First-principles data

Task: estimate the r2SCAN+rVV10 result for calcium hexafluoroplumbate in Fm-3m.
Answer: density 3.78 g/cm³, energy above competing phases 52 meV/atom and cohesive energy 4.24 eV/atom